| compound | symmetry | system | functional | remark | result |
|---|---|---|---|---|---|
| Na₅PuO₆ | C2/m | substitutional P on the O site (P_O) (site 1 of 2), site fraction 1/18 | DFT (PBEsol) | - | lattice constant a 5.886 Å; lattice constant b 10.11 Å; lattice constant c 5.781 Å; mean distance from the doped site to its nearest neighbour 2.542 Å; change in volume per atom 4.287 % |
| CoNiTe4 | C2/m | (010) surface, 3.8 Å film | DFT (PBEsol) | - | mean distance to the nearest neighbour 2.411 Å; distance between the film's outermost nuclei 1.959 Å; shortest distance between two atoms 2.402 Å |
| PdAu₄Ag₃ | I4/mmm | - | r2SCAN meta-GGA | - | volume 17.0 Å³/atom |
| In5Al2Sb7 | Cm | Sn substituting for In (site 1 of 5), 1 in 15 | r2SCAN+D3(BJ) | doubtful | substitution energy 1.03 eV |
| CuFeSb | - | thin (100)-oriented layer, around 8 angstroms thick, outermost copper swapped out for gold | HSE06 hybrid DFT | doubtful | work function 4.63 eV |
| Heusler UNi₂In(110) | - | d_slab = 9.0 Å | DFT (PBEsol) | - | mean distance to the nearest neighbour 2.605 Å; distance between the film's outermost nuclei 6.974 Å; shortest distance between two atoms 2.520 Å |
| NiPd₃Cu₂Sn₂ | Pmmm | - | r2SCAN+rVV10 | - | formation energy -0.27 eV/atom |
| Au₅Ag₆In₃ | P3m1 | substitutional Sn on the In site (Sn_In) (site 3 of 3), 16.7% Sn-doped | r2SCAN meta-GGA | - | density of states within about 0.4 eV of the Fermi level 0.284 states/eV per atom |